DFT results

compound & space group & case & functional & remark & result \\
\hline
Sc2InN3 & Immm & - & DFT-PBEsol & - & average volume per atom 11.7 A^3/atom \\
HfZrN2 & P4/mmm & under uniaxial strain of -2% in the [100] direction & DFT-r2SCAN & - & unit cell dimension c 4.562 Å; crystal density 10.59 g/cc; average nearest-neighbour interatomic distance 2.262 Å; shortest Hf–neighbor distance in the first coordination shell 2.262 Å; first-shell Hf bond distance (max.) 2.281 Å; mean transverse strain ε_trans 0.567 % \\
GeSi6C7 & R3m & - & r2SCAN+rVV10 & doubtful: it includes the strain energy of another functional's geometry & formation energy per atom 0.69 eV atom⁻¹ \\
Ca2SbPO6 & Fm-3m & - & SevenNet-0 (machine-learned potential) & - & average volume per atom 12.5 A^3/atom \\